Calculated properties

formula	system	functional	remark	standard Gibbs free energy change at 25 °C [kJ mol⁻¹]
the aqueous conversion of [Cu(C2H3O2)3(H2O)2]⁻ (square pyramidal, doublet, ligand bound by 3 carboxyl O) to [Cu(C2H3O2)3(H2O)]⁻ (square pyramidal, doublet, ligand bound by 4 carboxyl O)	balanced by liquid water; ligand, in any protonation state: acetate	PBE0-D3(BJ)/SMD//B3LYP-D4 with no outer waters	not checked against measurements	-1.3
aqueous conversion of [Ce(C7H5O2)(H2O)7]²⁺ (tricapped trigonal prismatic, doublet, ligand bound by 2 carboxyl O) to [Ce(C7H5O2)(H2O)8]²⁺ (tricapped trigonal prismatic, doublet, ligand bound by 1 carboxyl O)	balanced by liquid water; ligand, in any protonation state: benzoate	ωB97M-V/SMD//B3LYP-D4 with 12 explicit outer waters and a learned potential's vibrations	not checked against measurements; unsure by about 10 kJ/mol	21.0
the aqueous conversion of [Sr(C4H4O6)(OH)(H2O)5]⁻ (distorted pentagonal bipyramidal, singlet, ligand bound by 1 carboxyl O, protonated at alcohol O ×2) to [Sr(C4H4O6)(OH)(H2O)4]⁻ (capped octahedral, singlet, ligand bound by 2 carboxyl O, protonated at alcohol O ×2)	balanced by liquid water; ligand, in any protonation state: L-tartrate	LC-ωPBE-D3(BJ)/SMD//B3LYP-D4 with no outer waters	not checked against measurements	3.9
aqueous conversion of [Fe(C4H5O6)(H2O)4]⁺ (octahedral, quintet, ligand bound by 1 alcohol OH and 1 carboxyl O, protonated at alcohol O, carboxyl O and coordinated alcohol O) to [Fe(C4H5O6)(H2O)5]⁺ (octahedral, quintet, ligand bound by 1 carboxyl O, protonated at alcohol O ×2 and carboxyl O)	balanced by liquid water; ligand, in any protonation state: L-tartrate	ωB97M-V/SMD//B3LYP-D4 with no outer waters	not checked against measurements	5.2
the aqueous conversion of [MoOCl2(OH)3]²⁻ (distorted octahedral, doublet) to [MoO2Cl2(OH)]²⁻ (trigonal bipyramidal, doublet)	balanced by liquid water	ωB97M-V/SMD//B3LYP-D4 with no outer waters	not checked against measurements	-9.1
the aqueous conversion of [Ni(H2PO4)3(H2O)3]⁻ (octahedral, triplet, ligand bound by 3 phosphoryl O, protonated at phosphoryl O ×6) to [Ni(H2PO4)3(H2O)2]⁻ (octahedral, triplet, ligand bound by 4 phosphoryl O, protonated at phosphoryl O ×6)	balanced by liquid water; ligand, in any protonation state: phosphate	LC-ωPBE-D3(BJ)/SMD//B3LYP-D4 with no outer waters	not checked against measurements	10.9
aqueous conversion of [Bi(C2O4)2(H2O)3]⁻ (distorted pentagonal bipyramidal, singlet, ligand bound by 4 carboxyl O) to [Bi(C2O4)2(H2O)]⁻ (square pyramidal, singlet, ligand bound by 4 carboxyl O)	balanced by liquid water; ligand, in any protonation state: oxalate	PBE0-D3(BJ)/SMD//B3LYP-D4 with no outer waters	not checked against measurements	-13.6
aqueous conversion of [Co(C6H15NO3)(H2O)2]²⁺ (distorted octahedral, quartet, ligand bound by 3 alcohol OH and 1 amine N, protonated at coordinated alcohol O ×3) to [Co(C6H15NO3)(H2O)3]²⁺ (octahedral, quartet, ligand bound by 2 alcohol OH and 1 amine N, protonated at alcohol O and coordinated alcohol O ×2)	balanced by liquid water; ligand, in any protonation state: triethanolamine	ωB97M-V/SMD//B3LYP-D4 with no outer waters	not checked against measurements	12.1